Ni2B in I4/mcm by DFT-PBEsol (remark: not checked against measurements) -> electron-phonon coupling constant λ 0.198, transport electron-phonon coupling constant λ_tr (along a) 0.199, transport electron-phonon coupling constant λ_tr (along c) 0.190, logarithmic average phonon energy ω_log 28.2 meV
SiMe3(NEt2) adsorbed on β-Si3N4(0001) with 6.0 NH2 and 6.0 NH per nm², coverage 0.67 per nm², intact by r²SCAN+rVV10 -> net Bader charge on the adsorbate 0.00 e, vacuum level shift on adsorption 0.00 eV
alpha-quartz silicon(IV) oxide, selenium-on-oxygen substitution, spin-1/2 center with charge -1 and roughly C1 symmetry by DD-PBE0 on HSE06 geometries (remark: this charge is never the stable one) -> net spin on all the O atoms 0.26 electrons, net spin on all the Se atoms 0.23 electrons, net spin on all the Si atoms 0.51 electrons
monoclinic HfO₂(010) slab contacted on both sides by TiN(001), O atom (bonded to 2 Hf at 1.97 to 2.10 Å and 1 Ti at 2.08 Å; 3.0 Å from the defect's centre; 2.0 Å into the monoclinic HfO2(010) from the electrode's outer plane) at interstitial F (2.0 Å into the monoclinic HfO2(010) from the electrode's outer plane) in a stack by PBEsol ΔSCF on r²SCAN geometries (remark: atoms' shifts narrowly missed their lab check; one small model of the interface; the stack has a lower, rebuilt form; includes a wider rearrangement of the stack; atoms move off their sites) -> core-level O 1s binding-energy shift (relative to the same atom without the defect) -0.74 eV, initial-state part of the O 1s shift (relative to the same atom without the defect) -0.69 eV, final-state (screening) part of the O 1s shift (relative to the same atom without the defect) -0.05 eV
amorphous indium gallium zinc oxide with an atomic ratio of In:Ga:Zn = 2:1:2, O atom (bonded to 2 In, 1 Ga and 1 Zn; 2.58 Å from the defect) at an O vacancy holding two H (charge +2; as one H on metal and a hydroxyl; the missing O was bonded to 1 In, 1 Ga and 2 Zn; nearest metals Zn at 1.8 Å, Zn at 2.0 Å, Ga at 2.2 Å, In at 2.9 Å and Zn at 3.3 Å) by DFT-r2SCAN (remark: such values missed their lab check; a learned potential made the glass) -> quadrupole coupling C_Q of ¹⁷O 2.36 MHz, field-gradient asymmetry η 0.60
hafnium(III) nitride in Fm3̄m, random distribution of C on the N sublattice, concentration 12% on the nitrogen sublattice, 5.8 per 100 sites overall by DFT-PBEsol -> root-mean-square displacement of the atoms from their lattice sites 0.02 Å, largest principal strain against the perfect crystal at equal volume (in any cell, uncertain by up to 2 points) 0.2 %
H + SiH(CH₃)₃ → H₂ + SiH(CH₂)(CH₃)₂ (abstraction, gas phase) by ωB97X-D3(BJ) -> C-H distance (reacting bond in the first reactant) 1.10 Å, C-H Mayer bond order (reacting bond in the first reactant) 0.93, Hirshfeld charge on the C at the reaction site in the first reactant -0.24 e
Sn-for-Ti substitution at the (100) 180° domain wall of tetragonal BaTiO₃, coherently strained on SrTiO₃, defect in the 0 charge state at (0.5, 0.5, 0.5) of the non-polar reference cell, areal defect density on the wall 1/65 Å⁻² by PBEsol on r²SCAN+rVV10 geometries (remark: not checked against measurements; the defect partly reverses its neighbours) -> binding energy to the wall (positive if they attract) 0.035 eV, size of its energy difference between the two domains 0.001 eV